Calculated properties

At the rev-vdW-DF2 level, S diffusion along the coincidence interface of Cu(111) with two sheets of 2H-MoS2 (19:12 lattice match, 6.6° rotation, strains of -0.2% and -0.2% in MoS2) (remark: the same calculation in r2SCAN missed its lab check; an idealized interface) shows an Arrhenius activation energy for diffusion along [-101], including any point-defect formation term of 0.90 eV, an Arrhenius activation energy for diffusion along [1-21], including any point-defect formation term of 0.90 eV, an activation energy difference relative to bulk diffusion, along the easiest direction of -0.53 eV and a minimum Qgb plus segregation energy, relative to lattice diffusion of -1.40 eV.
According to rev-vdW-DF2, the reaction H2* + Cl* → HCl* + H* on Si-terminated NiSi2(111) precovered with 9.5 Cl per nm² (A = 1.15 nm²) (remark: not checked against measurements; the surface itself rearranges) has a ΔEr (each adsorbed species calculated separately) of 0.01 eV.
According to ωB97M-V/C-PCM//B3LYP-D4, the aqueous-phase oxidation of SiH(GeH3)(OH)-GeH3 (a cluster representing SiGe) at the Si-Ge bond by the ClO⁻ ion (3 extra explicit H2O, [etchant] = 1 M, multistep oxidation, not the lowest path found) (remark: this method missed its lab check; only the oxidant's O transfer was searched, and its Cl transfer may be much faster; ωB97M-V's barriers for Ge and SiGe are far above those from measured etch rates) has a ΔG‡ at 25 °C (maximum rise in G from the reactants or any prior minimum) of 35.1 kJ mol⁻¹.
According to DFT (r2SCAN), an O atom (bonded to 4 In; 3.25 Å from the defect) at interstitial H (charge +1; as a hydroxyl; nearest metals Zn at 2.4 Å, In at 2.6 Å, Zn at 2.8 Å, In at 2.9 Å and In at 2.9 Å) in amorphous indium-zinc oxide (2:1 In:Zn) (remark: such values missed their lab check; a learned potential made the glass) has a ¹⁷O QCC (C_Q) of -1.93 MHz and an electric field gradient asymmetry parameter of 0.23.
At the level of a mean-field microkinetic model on r²SCAN+rVV10//rev-vdW-DF2 (worse than guessing on published processes), thermal ALD of CoAl on Al/Co-terminated CoAl(110) from Co(CH2CHCH2)(CO)3, then Al(CH3CH(CH2)CH3)3 (doses: 10 Pa for 2 s then 100 Pa for 10 s, with 5 s purges) (remark: this model missed its lab check; growth from the precursor alone may be false; the model has no sink for the precursor's carbon, so any that stays limits growth; the slab's lower magnetic state isn't used; no growth of CoAl, with solid C favoured; that may be false, as this functional puts deposition too far uphill) shows a net Al deposition per ALD cycle at 100 °C of 0.0071 atoms/nm², a net Co deposition per ALD cycle at 100 °C of 0.012 atoms/nm², a net Al deposition per ALD cycle at 400 °C of 0.00 atoms/nm² and a net Co deposition per ALD cycle at 400 °C of 0.00 atoms/nm².
At the ωB97M-V/SMD//B3LYP-D4 level, the oxidation of the Ge–H bond in the Ge cluster model Ge(GeH3)3-H by H2SO5 in aqueous solution (3 additional explicit water molecules, 1 M preassociated etchant, single-step oxidation) (remark: this method missed its lab check) shows an electronic energy of the reactant complex relative to the isolated reactants of -26.1 kJ mol⁻¹ and a ΔE_elec of the product complex vs. separated reactants of -431.4 kJ mol⁻¹.
According to PBEsol on rescaled r²SCAN geometries, a free-standing 0.66 nm thick (100) film of TaN (Fm-3m) (3 atomic layers, 300 K, current along [011]) (remark: not checked against measurements) has a ballistic-limit G/W (chemical potential shift Δμ = -0.2 eV) of 13.0 G₀/nm, a ballistic-limit G/W (chemical potential shift Δμ = -0.1 eV) of 14.5 G₀/nm, a ballistic-limit G/W (chemical potential shift Δμ = +0.1 eV) of 14.9 G₀/nm and a ballistic-limit G/W (chemical potential shift Δμ = +0.2 eV) of 14.1 G₀/nm.
At the optB88-vdW//rev-vdW-DF2 level, CH2CHCH2 adsorbed on the N/Ti-terminated TiN(100) surface (remark: the same calculation in rev-vdW-DF2 missed its lab check) shows an energy of formation from CH4(g) and H2(g) of 2.32 eV.
According to DFT-PBEsol, the band of the antisymmetric Mo-O stretch of O bonded to In and Mo (one mode per cell) at the reacting site after the step MoO2Cl2 → MoO2Cl* + Cl* on bare InP(110) (1.5 nm² cell) (remark: not checked against measurements; the product may have lower forms; rough, from few k-points) has a sum of the two in-plane components of the infrared intensity per cell of 430 km/mol.
At the DFT (r2SCAN) level, Ni segregated at the Σ3 (112)[1-10] symmetric tilt grain boundary in fcc Al (areal solute density 1/0.78 nm⁻²) (remark: not checked against measurements; may depend on the cell's size) shows a free-surface segregation energy, ΔE_seg^FS, relative to substitutional solute in bulk Al, for the lowest-energy site on either fracture surface (negative = segregation favored) of -0.03 eV.
According to RPBE on r²SCAN geometries, vacancy-mediated Fe diffusion in cubic Mo3Si (Pm-3n, No. 223) (substitutional on the Mo site, paired with V_Mo) has a magnetic moment of Fe in the lowest-energy state of 1.61 μ_B.
According to r²SCAN + transition-state theory with r²SCAN vibrations, tetragonal Al3Hf (I4/mmm, No. 139) (TiAl3-type (D0_22), 0.2 at.% Al-rich) (remark: this method missed its lab check on diffusion in compounds; a lower path may exist) has an in-plane (basal) diffusion activation energy Q of Al at 300 °C (net atomic transport, not tracer) of 1.57 eV, a log10 of the mass-transport (not tracer) diffusion coefficient of Al in cm²/s at 100 °C in the basal plane of -24.2, a log10 of the mass-transport (not tracer) diffusion coefficient of Al in cm²/s at 300 °C in the basal plane of -16.9, a log10 of the mass-transport (not tracer) diffusion coefficient of Al in cm²/s at 400 °C in the basal plane of -14.8, a pre-exponential factor of the net-transport (non-tracer) diffusion coefficient of Al in the basal plane of 0.0009 cm²/s and an activation volume for net-transport (non-tracer) diffusion of Al in the basal plane of 0.25 atomic volumes.
According to ωB97M-V/SMD//B3LYP-D4, the aqueous TaO(OH)2-OTaO(OH)2 + HF2⁻ reaction (Ta–O cleavage, Ta2O5 cluster model) (6 additional explicit water molecules, 1 M etchant, pathway in which the metal first binds the incoming group) (remark: this method missed its lab check; no saddle was found, so a constrained structure stands in for it; includes the metal's uptake of water; the metal may hold too few waters; forms with a further bridge, which can be much lower, were left out) has a ΔG(TS4) vs. separated reactants (Ta–O cleavage, 25 °C) of -104.2 kJ mol⁻¹.
At the RPBE//r²SCAN+rVV10 level, the reaction NMe2* → MeN=CH2* + H* (ligand's decomposition on a metal; following HNMe2 → NMe2* + H) on Co(0001) surface, no adsorbates or surface termination groups (surface supercell of 0.84 nm²) (remark: not checked against measurements) shows a reaction energy ΔE of 0.20 eV and a reaction energy into the product at the optimal site identified of -0.01 eV.
According to ωB97M-V//ωB97X-D3(BJ), the reactant complex of the gas-phase reaction Mo(MeCp)(CO)2(NO) + SiH(OSiH3)3 → MoH(CO)2(NO) + Si(OSiH3)3(cyclo[C(CH3)CHCHCHCH]) (singlet; second reactant: a molecular model of a hydride; surface modeled: silica) (remark: not checked against measurements) has a H − H(separated reactants) at 298 K of -26.2 kJ mol⁻¹.
According to ωB97X-D3(BJ), gaseous SiHCl2SiBr3 has a μ_tot of 0.79 D.